First-principles data

DFT (r2SCAN) run on indium zinc oxide (amorphous, 2 In per 1 Zn), Zn atom (bonded to 5 O; 2.81 Å from the defect) at interstitial H (charge -1; as a hydroxyl; nearest metals Zn at 2.4 Å, In at 2.5 Å, Zn at 2.8 Å, Zn at 2.8 Å and Zn at 2.9 Å) (remark: such values missed their lab check; a learned potential made the glass; it may ionize in a larger cell; metals trap two of the electrons, and in HSE06 such forms are almost never as stable as charge +1; includes a lasting rearrangement of the glass) finished: quadrupole coupling C_Q of ⁶⁷Zn = -22.6 MHz, field-gradient asymmetry η = 0.23
PBEsol on r2SCAN geometries run on Zr-for-W substitution in amorphous W64B20N16, mean over sites (remark: not checked against measurements; a learned potential made the glass) finished: substitution energy (against bulk Zr and bulk W) = -0.51 eV
ωB97X-D3(BJ) run on reactant complex (RC) of the oxidative addition MoCl4(g) + H2S(g) → MoH(SH)Cl4(g), triplet finished: entropy at 298 K and 1 bar relative to the separated reactants = -135.4 J/(mol K), total Hirshfeld charge on the first reactant's atoms = -0.23 e, net spin population on the first reactant's atoms = 1.97
r2SCAN+rVV10 with HSE06 band edges run on ordered Mg0.75Cd0.25Te [P-43m, #215], Ti interstitial defect, an ordered alloy (remark: a lower state may be missing; spin-orbit coupling matters here, and is left out; less sure for a partly filled d or f shell; a charge may not be stable; an unsure finite-size correction; the host's gap may be too narrow) finished: transition level above valence band (+3/+2) = 0.20 eV, transition level below conduction band (+3/+2) = 2.56 eV